First-principles data

DFT-r2SCAN predicts that Bi6Al5IrTe6O36 (space group P321) has a ΔEf of -1.73 eV atom⁻¹. r2SCAN+rVV10 predicts that Cs2RbCuWTeS4 (space group P21/m) has a ΔEf of -1.01 eV atom⁻¹. r2SCAN+rVV10 gives InMo3Re3Te6Se2 (space group R3) a ΔEf of -0.31 eV atom⁻¹. DFT-r2SCAN gives the Ca-Gd-Tl compound CaGdTl2 (space group P4/mmm) a ΔEf of -0.49 eV atom⁻¹. DFT-r2SCAN gives BaLaAlHfO6 (space group R3) a ΔEf of -3.55 eV atom⁻¹. HSEsol predicts that LiYH4 (space group Pban) has a ΔEf of -0.56 eV atom⁻¹. r2SCAN+rVV10 gives CaMg2AlN3 (calcium magnesium aluminum nitride) (space group P63mc) a ΔEf of -1.12 eV atom⁻¹. DFT-r2SCAN predicts that Ca5Lu2O8 (calcium lutetium oxide) (space group Immm) has a ΔEf of -3.36 eV atom⁻¹. DFT-r2SCAN predicts that langasite-type La3Zn3Ge2SbO14 has a ΔEf of -2.44 eV atom⁻¹. DFT-r2SCAN predicts that MgWO4·H2O (space group P-1) has a ΔEf of -2.08 eV atom⁻¹. r2SCAN+rVV10 predicts that Sc4GeSi2Te (space group Cmcm) has a ΔEf of -1.00 eV atom⁻¹. DFT-r2SCAN predicts that Mg26ZnS27 (magnesium zinc sulfide) (space group F-43m) has a ΔEf of -1.62 eV atom⁻¹. DFT-PBEsol gives Cu3S2 (copper sulfide) (space group R-3m) a ΔEf of -0.15 eV atom⁻¹. DFT-r2SCAN gives TlDy15O23(O2) (space group P1) a ΔEf of -3.60 eV atom⁻¹. DFT-r2SCAN predicts that Cs8(NO2)(N3)7 (space group P42cm) has a ΔEf of -0.29 eV atom⁻¹. r2SCAN+rVV10 gives Li2GdSiN3 (space group C2/m) a ΔEf of -1.19 eV atom⁻¹. r2SCAN+rVV10 gives Ti4WO11 (titanium tungsten oxide) (space group P21/m) a ΔEf of -3.08 eV atom⁻¹. DFT-r2SCAN gives Ni4IrPd3 (space group P4/mmm) a ΔEf of 0.06 eV atom⁻¹. DFT-r2SCAN predicts that MgPdS (space group F-43m) has a ΔEf of -0.47 eV atom⁻¹. HSEsol gives Ba23HgSb8(BO3)8 (space group P3m1) a ΔEf of -2.43 eV atom⁻¹. DFT-r2SCAN predicts that the Ru-Pt-Zn compound Ru2PtZn6 (space group I4/mmm) has a ΔEf of -0.14 eV atom⁻¹. DFT-r2SCAN gives Sc3HfTaSnB8Sb (space group P3m1) a ΔEf of -0.81 eV atom⁻¹. DFT-r2SCAN gives CuSb (space group P-3m1) a ΔEf of 0.24 eV atom⁻¹. DFT-r2SCAN gives the Zr-Sn compound ZrSn (space group P4/mmm) a ΔEf of -0.44 eV atom⁻¹. DFT-r2SCAN predicts that α-Sr2GeN2 has a ΔEf of -0.82 eV atom⁻¹. DFT-r2SCAN gives Na7Be8MnSiO4(AsO4)7 (space group I-4) a ΔEf of -2.15 eV atom⁻¹. r2SCAN+U predicts that W(AsO3)(AsO4) (space group P-3) has a ΔEf of -1.59 eV atom⁻¹. optB86b-vdW predicts that Ga3Si4S3 (space group P-3m1) has a ΔEf of -0.38 eV atom⁻¹. DFT-r2SCAN gives Ce3O (cerium oxide) (space group P6322) a ΔEf of -1.40 eV atom⁻¹. r2SCAN+rVV10 predicts that CuV13Mo14O77 (copper vanadium molybdenum oxide) (space group R3) has a ΔEf of -2.09 eV atom⁻¹. DFT-r2SCAN gives BaNi2P4 (space group I4/mmm) a ΔEf of -0.76 eV atom⁻¹. r2SCAN+rVV10 predicts that KSc24Te27 (potassium scandium telluride) (space group C2/m) has a ΔEf of -1.38 eV atom⁻¹.